Computed values

crystal, case, functional, net spin on all the Mg atoms [electrons], net spin on all the Na atoms [electrons], net spin on all the O atoms [electrons]
B1 magnesium oxide, "vacancy–sodium defect pair (V_Mg–Na_Mg), -1 charge state, total spin 1, close to C2v", DD-PBE0 on HSE06 geometries, -0.01, 0.00, 2.01